Simulation summary

When GdNbO4 (space group I41/a) is calculated with r²SCAN, the highest magnetic moment on any atom is 6.89 μB, the net magnetization is 0.00 T and the min(E_non-FM) − EFM is -1 meV per magnetic atom. When Ti2Pb27AgO33 (space group P1, triclinic) is calculated with r2SCAN+rVV10 (remark: the magnetic order is undecided), the highest magnetic moment on any atom is 0.78 μB, the net magnetization is 0.01 T and the min(E_non-FM) − EFM is 0.0 meV per magnetic atom. When PuScB4 (space group P6/mmm) is calculated with r²SCAN, the highest magnetic moment on any atom is 4.21 μB, the net magnetization is 0.00 T, the absolute spin polarisation at the Fermi level is 0.00 % and the min(E_non-FM) − EFM is -204 meV per magnetic atom. When AlMnTh (space group Imma, orthorhombic) is calculated with r²SCAN, the highest magnetic moment on any atom is 3.75 μB, the net magnetization is 0.00 T, the absolute spin polarisation at the Fermi level is 0.00 % and the min(E_non-FM) − EFM is -72 meV per magnetic atom. When V6Zr2Sb9 (space group P4/nmm, tetragonal) is calculated with r²SCAN, the highest magnetic moment on any atom is 1.74 μB, the net magnetization is 0.00 T and the absolute spin polarisation at the Fermi level is 0.00 %. When Nb3V5 (space group Cmmm) is calculated with r²SCAN (remark: the magnetic order is undecided), the highest magnetic moment on any atom is 0.67 μB, the net magnetization is 0.00 T and the absolute spin polarisation at the Fermi level is 0.00 %. When CrAl7 (space group Fm-3m) is calculated with revTPSS, the highest magnetic moment on any atom is 2.90 μB, the net magnetization is 0.31 T, the absolute spin polarisation at the Fermi level is 4 % and the min(E_non-FM) − EFM is 149 meV per magnetic atom. When DyFeCo3Ga (space group Cccm) is calculated with r²SCAN (remark: 4f moments left out), the highest magnetic moment on any atom is 2.71 μB, the net magnetization is 0.93 T, the absolute spin polarisation at the Fermi level is 23 % and the min(E_non-FM) − EFM is 106.5 meV per magnetic atom.